Calculated properties

Compound  Symmetry  Case  Theory  Remark  Result
marcasite-type ruthenium diarsenide  #58  Co<sub>Ru</sub>, 1 in 8  PBEsol  doubtful: the moment doesn't fit the electron count, so bands are partly filled on this k-mesh  total spin moment m<sub>s</sub> of the cell 0.856 Bohr magnetons; largest single-site spin moment (m<sub>max</sub>) 0.560 Bohr magnetons
cubic spinel germanium nitride  -  C<sub>N</sub>, 6.25% C  PBEsol  doubtful  total spin moment m<sub>s</sub> of the cell 0.499 Bohr magnetons; largest single-site spin moment (m<sub>max</sub>) 0.074 Bohr magnetons
IrCo<sub>2</sub>Ni<sub>3</sub>Al<sub>6</sub>  #139  neutral V<sub>Al</sub> (14-fold site), 24-atom cell  RPBE  doubtful  total spin moment m<sub>s</sub> of the cell 2.716 Bohr magnetons; largest single-site spin moment (m<sub>max</sub>) 0.639 Bohr magnetons
aluminum selenide  #146  neutral Al<sub>i</sub>, 40-atom cell  PBE+D3  doubtful  total spin moment m<sub>s</sub> of the cell 0.500 Bohr magnetons; largest single-site spin moment (m<sub>max</sub>) 0.018 Bohr magnetons
Na2GeO3  Cm  Ga substituting for Ge, 1 in 6  PBEsol  -  total spin moment m<sub>s</sub> of the cell 1 Bohr magnetons; largest single-site spin moment (m<sub>max</sub>) 0.311 Bohr magnetons
NaLiSbNbO<sub>6</sub>  #146  Mo<sub>Sb</sub>, 1 in 4  PBE  -  total spin moment m<sub>s</sub> of the cell 1 Bohr magnetons
double perovskite Sr<sub>2</sub>CaTeO<sub>6</sub>  -  N<sub>O</sub> (site 3 of 3), 8.33% N  PBEsol  -  total spin moment m<sub>s</sub> of the cell 0.999 Bohr magnetons; largest single-site spin moment (m<sub>max</sub>) 0.515 Bohr magnetons
InGaAlN<sub>3</sub>  #156  neutral V<sub>In</sub> (site 2 of 2), 36-atom cell  PW91  doubtful: the moment doesn't fit the electron count, so bands are partly filled on this k-mesh  total spin moment m<sub>s</sub> of the cell 2.759 Bohr magnetons; largest single-site spin moment (m<sub>max</sub>) 0.264 Bohr magnetons
strontium titanate  #123  vanadium on the Ti site, under +1.5% of biaxial strain in the (001) plane, 16.7% V  PBEsol  -  total spin moment m<sub>s</sub> of the cell 1 Bohr magnetons; largest single-site spin moment (m<sub>max</sub>) 0.551 Bohr magnetons
In<sub>3</sub>Ga<sub>3</sub>As<sub>5</sub>Sb  #156  neutral V<sub>Ga</sub> (site 2 of 3), 36-atom cell  r2SCAN+D4  doubtful: the moment doesn't fit the electron count, so bands are partly filled on this k-mesh  total spin moment m<sub>s</sub> of the cell 0.771 Bohr magnetons; largest single-site spin moment (m<sub>max</sub>) 0.049 Bohr magnetons
Mo<sub>2</sub>SBr<sub>2</sub>  #63  Te<sub>Br</sub> (2-fold site), 1 in 12  r2SCAN+D3(BJ)  -  total spin moment m<sub>s</sub> of the cell 1 Bohr magnetons; largest single-site spin moment (m<sub>max</sub>) 0.365 Bohr magnetons
calcium metavanadate  #12  neutral v<sub>O</sub> (site 1 of 3), 27-atom cell  PW91  -  total spin moment m<sub>s</sub> of the cell 2 Bohr magnetons; largest single-site spin moment (m<sub>max</sub>) 0.725 Bohr magnetons